chalcopyrite-type CuPN2, under biaxial strain of -0.8% in the (100) plane by TASK -> electron effective mass 0.39 mₑ
Na2 O4 Sb1 Tl1 (space group I-42m) by PBEsol+D3(BJ) -> electron effective mass 0.83 mₑ
Ga1 S3 Sc3 Se3 (space group R3) by MS0 -> electron effective mass 1.00 mₑ
Sr2LuBiO6 (space group C2/m), -0.8% biaxial strain in the (010) plane by r2SCAN meta-GGA -> electron effective mass 0.50 mₑ
LiInO2 (space group R-3m) by r2SCAN meta-GGA -> electron effective mass 0.34 mₑ
Li2HgGeS2Se2 (space group Fmm2), -1% biaxial strain in the (001) plane by GLLB-SC -> electron effective mass 0.21 mₑ
cubic BaZrO3, ε_biax = -3% in the (110) plane, all other strains zero by r2SCAN meta-GGA -> electron effective mass 0.49 mₑ
Ca2 F2 Te1 (space group P-3m1), under biaxial strain of -1% in the (11-20) plane by DFT-LDA -> electron effective mass 0.54 mₑ
N-Nb2O5 (space group C2/m), -3.6% biaxial strain in the (001) plane by r2SCAN meta-GGA (remark: doubtful: the cell isn't fully relaxed) -> electron effective mass 0.89 mₑ [experiment: unstrained Nb2O5 (phase not stated): electron mass 3 m_e (density-of-states)]
At6 K2 Te1 (space group I4/m) by DFT-LDA -> electron effective mass 0.48 mₑ
Al5 As4 In2 P3 (space group R3m), at a pressure of 3 GPa by DFT (PBEsol) -> electron effective mass 0.32 mₑ
CsCl-type CaO, at a pressure of 4 GPa by HSE06 hybrid DFT -> electron effective mass 0.58 mₑ [experiment: CaO (phase not stated) at ambient pressure: electron mass 0.5 m_e (700 K, Hall mobility)]
Ba4 O8 Sb1 Y1 (space group Cmmm) by r2SCAN meta-GGA -> electron effective mass 0.55 mₑ
La1 Mg1 O4 Y1 (space group Aem2) by r2SCAN meta-GGA -> electron effective mass 1.15 mₑ
CH8N4O4Te (space group P-1), -2% biaxial strain in the (100) plane by rVV10 -> electron effective mass 0.98 mₑ
InAl3As2P2 (space group P3m1), -1.5% uniaxial strain along [11-20], other dimensions held by DFT (PBEsol) -> electron effective mass 0.36 mₑ
Br4 Nb1 O1 Tl1 (space group C2), under biaxial strain of +0.8% in the (010) plane by rev-vdW-DF2 (remark: doubtful: the k-points may have missed a band edge, or a crossing of bands) -> electron effective mass 0.84 mₑ
Mg1 Na1 Sb1 (space group P4/nmm), under uniaxial strain of +2% in the [110] direction by LAK -> electron effective mass 0.40 mₑ
Ni2SiO4 (space group Fd-3m), at 10 GPa by HSE06 hybrid DFT -> electron effective mass 1.22 mₑ
Ga1 O3 Y1 (space group Pm-3m) by vdW-DF-C09 -> electron effective mass 0.48 mₑ
C6H8O4 (space group P-1) by r2SCAN+rVV10 (remark: doubtful) -> electron effective mass 3.42 mₑ
Mg2 O3 S2 Zn3 (space group P1) by DFT (PBEsol) -> electron effective mass 0.21 mₑ
C24H20ClNO2S2 (space group P-1) by rVV10 (remark: doubtful) -> electron effective mass 6.51 mₑ
C9H9ClO3 (space group P21) by MS0 (remark: doubtful) -> electron effective mass 6.76 mₑ
α-MnSO4 by r2SCAN meta-GGA -> electron effective mass 1.65 mₑ
Cd1 Hg1 S3 Zn1 (space group P3m1) by DFT-LDA -> electron effective mass 0.08 mₑ
F3 Sc1 (space group P63/mmc) by r2SCAN meta-GGA (remark: doubtful) -> electron effective mass 3.41 mₑ
wurtzite ZnSe (space group P63mc), -0.75% uniaxial strain along [1-100] by HISS -> electron effective mass 0.15 mₑ [experiment: unstrained ZnSe (cubic, F-43m): electron mass 0.16 m_e]
Cd2 Pb1 Se2 Te1 (space group P3m1), with the lattice vectors of Cd2HgSe2Te by DFT-LDA -> electron effective mass 0.37 mₑ
Ga1 Hf1 Li1 Pt1 (space group F-43m) by DFT-LDA -> electron effective mass 1.97 mₑ
C5H10N2Se2 (space group C2/c), with the lattice vectors of C5H10N2S2 by rVV10 -> electron effective mass 3.36 mₑ
HfZrSi4C6 (space group Cm), -1% biaxial strain in the (001) plane by r2SCAN meta-GGA -> electron effective mass 0.33 mₑ